First-principles data

AgPtF6 (space group P-1); r2SCAN; vib. free energy (50 K) 51 meV/atom; vib. free energy (100 K) 47 meV/atom; vib. free energy (200 K) 32 meV/atom; vib. free energy (298 K) 8 meV/atom; vib. free energy (600 K) -104 meV/atom; vib. free energy (1000 K) -310 meV/atom
ZrSnS3 (space group Pnma); r2SCAN+rVV10; vib. free energy (50 K) 35 meV/atom; vib. free energy (100 K) 31 meV/atom; vib. free energy (200 K) 12 meV/atom; vib. free energy (298 K) -17 meV/atom; vib. free energy (600 K) -147 meV/atom; vib. free energy (1000 K) -379 meV/atom
NaCuPO4 (space group P212121); r2SCAN; vib. free energy (50 K) 80 meV/atom; vib. free energy (100 K) 78 meV/atom; vib. free energy (200 K) 69 meV/atom; vib. free energy (298 K) 53 meV/atom; vib. free energy (600 K) -30 meV/atom; vib. free energy (1000 K) -193 meV/atom
ZnGeAsP (space group Cc); r2SCAN; vib. free energy (50 K) 39 meV/atom; vib. free energy (100 K) 36 meV/atom; vib. free energy (200 K) 20 meV/atom; vib. free energy (298 K) -6 meV/atom; vib. free energy (600 K) -127 meV/atom; vib. free energy (1000 K) -346 meV/atom
Zn3WN4 (space group I-42m); r2SCAN; vib. free energy (50 K) 68 meV/atom; vib. free energy (100 K) 66 meV/atom; vib. free energy (200 K) 56 meV/atom; vib. free energy (298 K) 39 meV/atom; vib. free energy (600 K) -51 meV/atom; vib. free energy (1000 K) -224 meV/atom
lacunar spinel GeV4S8; r2SCAN; vib. free energy (50 K) 46 meV/atom; vib. free energy (100 K) 45 meV/atom; vib. free energy (200 K) 33 meV/atom; vib. free energy (298 K) 12 meV/atom; vib. free energy (600 K) -91 meV/atom; vib. free energy (1000 K) -287 meV/atom
NiPS (space group P213); r2SCAN; vib. free energy (50 K) 49 meV/atom; vib. free energy (100 K) 48 meV/atom; vib. free energy (200 K) 38 meV/atom; vib. free energy (298 K) 19 meV/atom; vib. free energy (600 K) -79 meV/atom; vib. free energy (1000 K) -267 meV/atom
double perovskite Cs2NaFeCl6; r2SCAN+U+rVV10; vib. free energy (50 K) 25 meV/atom; vib. free energy (100 K) 19 meV/atom; vib. free energy (200 K) -6 meV/atom; vib. free energy (298 K) -42 meV/atom; vib. free energy (600 K) -196 meV/atom; vib. free energy (1000 K) -460 meV/atom